DFT results

Ag3Cr(PO4)2 in C2/m by r2SCAN+U shifted to the HSE06 gap => n (λ = 589 nm, E nearly ⊥ ab) 1.96, n (λ = 589 nm, E at 10° to a) 1.98, refractive index at 589 nm nearly normal to the ac plane 1.99
AsOF in P21/c by r2SCAN+rVV10 => electron effective mass at 10° from the normal to the ab plane 0.46 mₑ, electron effective mass along a direction 10° from [100] 2.3 mₑ, m_e* along b 5.8 mₑ
TaMnRhGa in F-43m by r2SCAN meta-GGA => number of 5d electrons per tantalum atom in filled states 3.8, occupied Ta 5d band center relative to the valence band maximum -3.47 eV, number of 3d electrons per manganese atom in filled states 6.1, occupied Mn 3d band center relative to the valence band maximum -1.55 eV, number of 4d electrons per rhodium atom in filled states 8.2, occupied Rh 4d band center relative to the valence band maximum -4.05 eV
K2Mg(SO4)2·2H2O in P-1 by r2SCAN meta-GGA => electron band mass 0.52 mₑ
C10H12CuN6S2 in P21/c by r2SCAN+rVV10 => opposite-spin valence band edge below the VBM 0.16 eV, conduction band edge splitting ΔE_c between spin channels 2.71 eV
La3Mg4Ga4 in Immm by r2SCAN meta-GGA => CIELAB lightness L* 82, a* (CIELAB colour) 0.00, b* (CIELAB color) -3, CIELAB chroma 3
SrGe3Se4 in Pm by r2SCAN+rVV10 shifted to the HSE06 gap => n (λ = 589 nm, E at 38° to a) 3.70, refractive index (589 nm, 38° from c) 3.87, refractive index n_b at 589 nm 4.66
BaMg2MnH8 in P42/mmc by r2SCAN meta-GGA => electron band mass 2.30 mₑ
V2Cr2Al in R-3m by r2SCAN meta-GGA => calculated bandgap 0.00 eV
LaRu2Al3 in Cmcm, 99Ru Mössbauer spectrum by r2SCAN meta-GGA => Ru Mössbauer isomer shift with respect to ruthenium metal -0.26 mm/s, ruthenium nuclear quadrupole coupling e²Qq -1.03 mm/s, EFG V_zz (Ru) -13.3 ×10²¹ V/m², ruthenium electric field gradient (EFG) asymmetry parameter 0.11
BaAlSbSe4 in P21/m by r2SCAN+rVV10 => atomic volume 29.5 Å³/atom
Rb4TlCu3F12 in Im-3m by r2SCAN+U => average partial charge on rubidium by Bader partitioning 0.90 e, average partial charge on thallium by Bader partitioning 1.43 e, average partial charge on copper by Bader partitioning 1.43 e, average partial charge on fluorine by Bader partitioning -0.78 e
La3Rh2Cu2Si4 in Immm by r2SCAN meta-GGA => formation energy from the elements -0.81 eV atom⁻¹
ZnCoTe3O8 in C2 by HSE06 hybrid DFT => calculated bandgap 4.10 eV
Na2Tl2PdO6 in C2/m by r2SCAN meta-GGA => non-SOC r2SCAN band gap 1.77 eV
NiPdIn4 in I4/mcm by r2SCAN meta-GGA => hyperbolic window width 0.00 eV, avg. Im ε_inter for λ from 800 to 2500 nm 39